Simulation summary

[rev-vdW-DF2] ordered SbGaS0.5Se2.5 [Cm], uniaxially strained by -1.5% along [001]: strain energy per atom = 0.997 meV atom⁻¹, applied uniaxial stress (σ > 0 for tension) = -0.762 GPa